According to LAK on r²SCAN geometries, an In atom (neighbours O at 2.11, 2.11, 2.12, 2.24 and 2.39 Å; nearest metal Ga at 2.87 Å; 4.89 Å from the defect) at an O vacancy holding one H (charge 0; as H on metal; the missing O was bonded to 1 In, 1 Ga and 1 Zn; nearest metals In at 1.5 Å, Ga at 1.8 Å, Zn at 2.2 Å, Zn at 3.4 Å and Zn at 3.5 Å) in low-density non-crystalline InGaZnO4 (mass density 5.24 g/cm³) (remark: not checked against measurements; a learned potential made the glass; the isotropic part lacks core polarization; this form is never the stable one in HSE06) has an isotropic ¹¹⁵In hyperfine coupling of 168 MHz, a principal ¹¹⁵In hyperfine value (smallest in size) of 164 MHz, a principal ¹¹⁵In hyperfine value (middle in size) of 165 MHz and a principal ¹¹⁵In hyperfine value (largest in size) of 174 MHz.